DFT results

When H$_{2}$O$_{2}$/Si(111):CH$_{3}$, with each top-layer Si bonded to a single CH$_{3}$ (coverage 0.87 per nm², reacted: split into OH2 (unbound) and O (on Si), 1 O-O and 1 O-H bonds opened and 1 O-H bond formed) is calculated with rev-vdW-DF2//r2SCAN+rVV10 (remark: not checked against measurements; other products may be lower), the reactive adsorption energy relative to the gas-phase molecule (negative = exothermic) is -4.15 eV.

When BCl$_{3}$ on clean Ti(0001) (coverage 0.84 per nm², reacted: split into B (on Ti) and 3 × Cl (on Ti), 3 B-Cl bonds opened) is calculated with vdW-DF2 (remark: the same calculation in r2SCAN+rVV10 missed its lab check; other products may be lower), the reactive adsorption energy relative to the gas-phase molecule (negative = exothermic) is -6.26 eV.